With DFT-PBEsol, we obtain for Sn$_{2}$Si$_{5}$GeC$_{2}$ in Cm, #8 a volume of 18 A^3/atom.

With DFT-PBEsol, we obtain for Al in P31m (remark: doubtful) an average DOS within approximately ±0.4 eV of the Fermi level of 0.458 states/eV per atom.

With DFT-r2SCAN, we obtain for $\mathrm{Pt_{Co}}$ (next to 9 Co and 3 Mo) in MoCo$_{5}$ in P-62m, #189 (sublattice concentration 1/30) (remark: doubtful: two programs disagree under PBEsol) a total spin moment m$_{s}$ of the cell of 39.15 μB.

Calculations on Cu substituting for Pt in La3IrPt in C2/m (1 in 6) with rev-vdW-DF2 yield an average DOS within approximately ±0.4 eV of the Fermi level of 0.767 states/eV per atom.

With GAM, we obtain for the (11-20) surface of BaCaAg2Zn2 in P-3m1 (9.3 Å film) an average DOS within approximately ±0.2 eV of the Fermi level of 0.589 states/eV per atom.

With DFT-r2SCAN, we obtain for $\mathrm{S_{As}}$ (site 2 of 4) in Ga$_{8}$As$_{5}$Sb$_{3}$ in P-4, #81 (sublattice concentration 1/10) a unit-cell parameter a of 5.875 Å, a length of lattice vector c of 11.60 Å, an average nearest-neighbor distance at the 4-coordinate dopant site of 2.515 Å and a change in average atomic volume of 0.428 %.

With r²SCAN-L, we obtain for a neutral He interstitial in Ru2PtGa4 in I4/mmm (28-atom cell) an average DOS within approximately ±0.4 eV of the Fermi level of 0.402 states/eV per atom.

Calculations on $\mathrm{Ir_{Nb}}$ (site 1 of 3) in niobium diselenide in P-6m2, #187 (sublattice concentration 1/12) with rev-vdW-DF2 yield an average DOS within approximately ±0.4 eV of the Fermi level of 0.650 states/eV per atom.

Calculations on BaTiP2O8 in P-3 with SevenNet-l3i5 (machine-learned potential) yield a volume of 14 A^3/atom.

Calculations on VRu$_{2}$Zn(110) in Fm-3m, #225 (8.4 Å slab) with DFT-HSE06 yield an average DOS within approximately ±0.2 eV of the Fermi level of 0.432 states/eV per atom.

With DFT-PBEsol, we obtain for a neutral Se vacancy in Pd2SnSe3 in P-3 (36-atom cell, from the pure elements) a formation energy E$_{f}$ of 1.6 eV.

With DFT-HSE06, we obtain for MgZn$_{5}$S$_{2}$Se$_{4}$ in Cm, #8 a volume of 23 A^3/atom.

Calculations on Ca$_{2}$ZnNAs(010) in P2$_{1}$/m, #11 (5.7 Å slab) with PET-OMAD-S+D3(BJ) (machine-learned potential) yield a surface formation energy of 1.4 J m⁻².

With DFT-HSE06, we obtain for Pd$_{2}$AuSi$_{4}$(11-20) in R-3m, #166 (9.7 Å slab) an average DOS within approximately ±0.2 eV of the Fermi level of 0.293 states/eV per atom.

Calculations on the (001) surface of Ba2CuP2O8 in C2/m (6.6 Å film) with HISS (remark: not the ground state) yield an E$_{vac}$ − E$_{CBM}$ of 2.6 eV.

With DFT-HSE06, we obtain for $\mathrm{Hg_{Ga}}$ (site 1 of 2) in Ga$_{3}$Al$_{4}$As$_{7}$ in I-4m2, #119 (sublattice concentration 1/6) a calculated widest DOS gap near the Fermi level E$_{F}$ of 1.413 eV and a calculated electronic gap between occupied and empty levels of 0.000 eV.

With DFT-r2SCAN, we obtain for $\mathrm{Ga_{Ge}}$ in Sc$_{4}$Ir$_{7}$Ge$_{6}$ in Im-3m, #229 (sublattice concentration 1/12) a unit-cell parameter a of 8.146 Å, an average nearest-neighbor distance at the 5-coordinate dopant site of 2.579 Å and a change in average atomic volume of -0.003 %.

With SevenNet-l3i5 (machine-learned potential), we obtain for Fe$_{4}$Ge in I4/m, #87 (remark: doubtful: it relaxed to a cell whose proportions differ from the given one's by over 8%) a volume of 12 A^3/atom.

Calculations on NbRhCo$_{2}$ in P4/mmm, #123 with SOGGA yield an average DOS within approximately ±0.4 eV of the Fermi level of 0.984 states/eV per atom.

Calculations on HfNb$_{2}$TiO$_{8}$(010) in Cmm2, #35 (10.1 Å slab) with r²SCAN+D3(BJ) yield an ionisation energy of 4.0 eV.

With DFT-HSE06, we obtain for $\mathrm{V_{K}}^{×}$ in K$_{2}$ZrTaO$_{6}$ in Fm-3m, #225 (30-atom host supercell) an average DOS within approximately ±0.4 eV of the Fermi level of 0.450 states/eV per atom.

Calculations on Rb$_{2}$BaSn$_{2}$Se$_{4}$(100) in C2/m, #12 (8.1 Å slab) with DFT-r2SCAN yield a surface formation energy of 0.2 J m⁻².

With DFT-PBEsol, we obtain for CaMg$_{2}$Cu$_{2}$(100) in I4/mmm, #139 (4.2 Å slab) (remark: doubtful) a work function of 3.4 eV.

Calculations on the (110) surface of V4W5 in I4/mmm (13.0 Å film) with DFT-r2SCAN yield a work function of 4.9 eV.